Computed values

| formula | case | method | remark | energy change from isolated reactants to adsorbed products, surface annealed [eV] |
|---|---|---|---|---|
| aminated (001) facet of monoclinic HfO2 with bridge sites occupied by NH2 at 3.8 groups/nm² and OH at 3.8 groups/nm² | reaction Ru(EtCp)2 → Ru(EtCp)* + EtCp* (Ru(EtCp)2 = bis(ethylcyclopentadienyl)ruthenium), surface cell area 1.06 nm² | rev-vdW-DF2//r2SCAN+rVV10 | not checked against measurements; the slab has a lower form | 2.16 |